Relaxed structures from a DFT study of CoCp(CO)2 adsorbed on Si-terminated CoSi2(111) precovered with 5.4 CH3 per nm²

They can include metastable forms and reference structures, such as a clean host or a free molecule. Learned potentials proposed many of the starting structures, and made any amorphous part.

A slab (C8Co48H24Si96), relaxed in rev-vdW-DF2 with the first 72 atoms held:
176
Lattice="13.1029 0 0 -6.5515 11.3475 0 0 0 30" pbc="T T F"
Si 4.368 0 6
Si 10.919 0 6
Si 1.092 1.891 6
Si 7.643 1.891 6
Si -2.184 3.783 6
Si 4.368 3.783 6
Si 1.092 5.674 6
Si 7.643 5.674 6
Si -2.184 7.565 6
Si 4.368 7.565 6
Si -5.46 9.456 6
Si 1.092 9.456 6
Co 2.184 0 6.772
Co 8.735 0 6.772
Co -1.092 1.891 6.772
Co 5.46 1.891 6.772
Co 2.184 3.783 6.772
Co 8.735 3.783 6.772
Co -1.092 5.674 6.772
Co 5.459 5.674 6.772
Co -4.368 7.565 6.772
Co 2.184 7.565 6.772
Co -1.092 9.456 6.772
Co 5.459 9.456 6.772
Si 0 0 7.544
Si 6.551 0 7.544
Si 3.276 1.891 7.544
Si 9.827 1.891 7.544
Si 0 3.783 7.544
Si 6.551 3.783 7.544
Si -3.276 5.674 7.544
Si 3.276 5.674 7.544
Si 0 7.565 7.544
Si 6.551 7.565 7.544
Si -3.276 9.456 7.544
Si 3.276 9.456 7.544
Si 2.184 0 9.088
Si 8.735 0 9.088
Si -1.092 1.891 9.088
Si 5.46 1.891 9.088
Si 2.184 3.783 9.088
Si 8.735 3.783 9.088
Si -1.092 5.674 9.088
Si 5.459 5.674 9.088
Si -4.368 7.565 9.088
Si 2.184 7.565 9.088
Si -1.092 9.456 9.088
Si 5.459 9.456 9.088
Co 0 0 9.861
Co 6.551 0 9.861
Co 3.276 1.891 9.861
Co 9.827 1.891 9.861
Co 0 3.783 9.861
Co 6.551 3.783 9.861
Co -3.276 5.674 9.861
Co 3.276 5.674 9.861
Co 0 7.565 9.861
Co 6.551 7.565 9.861
Co -3.276 9.456 9.861
Co 3.276 9.456 9.861
Si 4.368 0 10.633
Si 10.919 0 10.633
Si 1.092 1.891 10.633
Si 7.643 1.891 10.633
Si -2.184 3.783 10.633
Si 4.368 3.783 10.633
Si 1.092 5.674 10.633
Si 7.643 5.674 10.633
Si -2.184 7.565 10.633
Si 4.368 7.565 10.633
Si -5.46 9.456 10.633
Si 1.092 9.456 10.633
Si 9.802 1.889 12.135
Si -0.022 3.752 12.142
Si 6.527 3.796 12.139
Si 3.247 5.671 12.137
Si 9.8 5.671 12.137
Si -0.026 7.547 12.141
Si 6.529 7.588 12.143
Si 3.249 9.451 12.136
Si 0.008 11.346 12.137
Si 6.537 11.343 12.149
Si 3.239 1.886 12.155
Si -3.314 9.457 12.156
Co -2.191 11.346 12.891
Co 7.604 1.901 12.998
Co 4.323 3.782 13.012
Co 10.878 3.77 13.018
Co 1.049 5.647 13.019
Co 7.601 5.694 13.019
Co -2.229 7.561 13.014
Co 4.324 7.571 13.019
Co 1.052 9.444 12.997
Co 4.319 11.345 12.997
Co 1.07 1.851 13.062
Co 7.619 9.489 13.066
Si 8.709 -0.001 13.541
Si 5.435 1.886 13.527
Si 8.707 3.798 13.532
Si -1.118 5.66 13.535
Si 5.434 5.684 13.534
Si 2.153 7.547 13.532
Si -1.117 9.46 13.528
Si 11.982 1.881 13.553
Si 2.16 3.773 13.56
Si 8.711 7.57 13.561
Si 5.429 9.461 13.554
Si -4.286 11.345 13.683
Si -1.575 11.343 15.158
Si 1.827 1.902 15.303
Si 8.37 1.928 15.267
Si -1.42 3.777 15.319
Si 5.158 3.824 15.27
Si 1.885 5.661 15.323
Si 8.435 5.677 15.324
Si -1.394 7.514 15.27
Si 5.128 7.559 15.32
Si -4.727 9.433 15.305
Si 1.815 9.41 15.268
Si 5.035 11.341 15.276
Co 9.519 3.78 15.613
Co -0.276 5.648 15.61
Co 6.275 5.695 15.608
Co 2.964 7.564 15.614
Co -0.343 1.864 15.67
Co 6.178 1.868 15.672
Co 2.996 3.763 15.658
Co -3.555 7.576 15.659
Co -0.377 9.474 15.676
Co 6.207 9.474 15.671
Co 2.868 11.344 15.671
Co -3.679 11.341 16.006
Si 7.245 -0.001 16.423
Si 4.027 1.896 16.533
Si -2.525 9.447 16.54
Si -5.892 11.345 16.542
Si 10.569 1.893 16.634
Si 0.778 3.774 16.638
Si 7.324 3.788 16.617
Si -2.469 5.665 16.632
Si 4.079 5.679 16.63
Si 0.771 7.557 16.62
Si 7.328 7.571 16.641
Si 4.015 9.453 16.636
C 10.524 1.831 18.533
C 0.832 3.627 18.528
C 7.193 3.683 18.506
C 4.042 5.638 18.531
C -2.504 5.702 18.533
C 0.641 7.659 18.509
C 7.384 7.708 18.532
C 3.972 9.509 18.535
H 1.417 2.732 18.793
H 6.139 3.544 18.791
H -0.411 7.807 18.795
H 7.971 8.601 18.8
H 11.316 1.166 18.906
H 9.554 1.443 18.878
H 7.764 2.82 18.879
H -0.178 3.513 18.945
H 4.071 4.599 18.889
H -1.631 5.175 18.944
H 9.688 5.218 18.913
H 3.127 6.113 18.91
H 4.909 6.174 18.944
H -2.485 6.741 18.893
H 1.22 8.515 18.884
H 3.005 9.904 18.882
H 4.77 10.167 18.909
H 10.674 2.833 18.96
H 1.309 4.506 18.986
H 7.566 4.596 18.991
H 1.005 6.74 18.993
H 7.86 6.827 18.986
H 6.374 7.823 18.95
H 4.114 8.505 18.96
